r²SCAN+rVV10 gives Na<sub>3</sub>Tl<sub>3</sub>MgCl<sub>8</sub> (space group R-3m) a m<sub>h</sub>* (ab plane) of 2.6 m_0 and a hole effective mass along the c axis of 0.42 m_0. r²SCAN+U predicts that Ba4CrNb3O12 (space group Im-3m) has a mean Bader charge on barium atoms of 1.57 e, a mean Bader charge on chromium atoms of 1.86 e, a mean Bader charge on niobium atoms of 2.59 e and a mean Bader charge on oxygen atoms of -1.33 e.